First-principles data

r²SCAN gives MoTl3F6 in I4/m, no. 87 a volume of 19.1 Å³ per atom.

PBEsol gives Li2In3Ge3 in Imm2 a K0 of 47 GPa.

HSE06 predicts that ZrTeSe2 in Pm, no. 6 has a minimum direct CB1–CB2 splitting near the CBM (HSE06, up to 5 eV) of 0.12 eV, a HSE06 max(⟨me*⟩, ⟨mh*⟩) of 0.54 m₀ and a HSE06-calculated contrast of electron vs. hole directions of 99.9.

r2SCAN+rVV10 gives cubic silver oxide a formation enthalpy of -0.13 eV atom⁻¹. When it is measured, the formation enthalpy is -30.6 kJ/mol (298 K).

r2SCAN+rVV10 predicts that elpasolite BiKCs2F6 has a net magnetic moment μ of 0.00 μB/atom.

HSE06 gives SnCaSCl2 in Imm2, no. 44 a calculated E_gap of 3.02 eV.

PBEsol predicts that GaLa3O6 in R-3, no. 148 has a formation enthalpy of -3.01 eV atom⁻¹.

PBEsol predicts that the (101) surface of FeSb2 in Pnnm (no spin) has a surface energy σ of 1.09 J/m².

r2SCAN+U predicts that delafossite CuLaO2 has a shear elastic modulus of 27.3 GPa and an elastic modulus (E) of 75.4 GPa.

r2SCAN+rVV10 predicts that Ge3W4Te8I6 in P312, no. 149 has a calculated direct gap Eg^dir of 1.09 eV.

r2SCAN+rVV10 predicts that K3Se3Cl in Amm2, no. 38 has a net magnetic moment μ of 0.00 μB/atom.

r²SCAN predicts that the (01-18) surface of Cs6ZnTl6Ge6 in R-3m has a surface energy σ of 0.16 J/m².

r²SCAN predicts that Ru2Ba5KH13O in P4/m, no. 83 has a formation enthalpy of -0.77 eV atom⁻¹.

r2SCAN+rVV10 predicts that the (110) face of SbI4 in P-43m, no. 215 has a vacuum work function of 5.74 eV.

r²SCAN predicts that perovskite praseodymium scandate has a percentage of the positive CTE contribution offset by negative-Grüneisen modes at 300 K (r2SCAN) of 0.00 %, a mean linear thermal expansion coefficient at 300 K within the full quasi-harmonic approximation (r2SCAN) of 7.7 ppm/°C, a largest principal thermal expansion coefficient at 300 K calculated with r2SCAN of 9.8 ppm/°C, a lowest principal thermal expansivity at 300 K from r²SCAN of 4.0 ppm/°C, a minimum axial CTE at 300 K (r2SCAN) of 4.0 ppm/°C and a r2SCAN thermal expansion anisotropy α_max − α_min over the three axes at 300 K of 5.8 ppm/°C.

r²SCAN predicts that the (11-21) face of ZrBe4SrO7 in P6_3mc, no. 186 has a surface energy σ of 1.72 J/m².

r²SCAN gives ZnMgF4 in I-4m2, no. 119 a D_calc of 3.70 g/cm³, a formation energy with respect to competing phases of 43 meV atom⁻¹ and a cohesive energy of 4.29 eV atom⁻¹.

HSE06 gives Tl2SiTe3 in P2_1/c, no. 14 a calculated direct gap Eg^dir of 1.16 eV.

r2SCAN+rVV10 gives the (11-23) face of In3ZnAs3Te in R3m, no. 160 a surface energy σ of 0.70 J/m².

r2SCAN+rVV10 gives the (101) face of HgMg3Te4 in I-42m, no. 121 a surface energy σ of 0.52 J/m².

r²SCAN predicts that SnHfZn2N4 in P2_1, no. 4 has a net magnetic moment μ of 0.00 μB/atom.

r²SCAN gives SnHgSrBa in F-43m, no. 216 a K0 of 31 GPa.

r2SCAN+rVV10 predicts that the (0001) face of Pt2Os in P-3m1, no. 164 has a surface energy σ of 2.12 J/m².

r²SCAN predicts that VCs4Se4 in P-43n, no. 218 has a D_calc of 4.01 g/cm³, a formation energy with respect to competing phases of -19 meV atom⁻¹ and a cohesive energy of 3.26 eV atom⁻¹.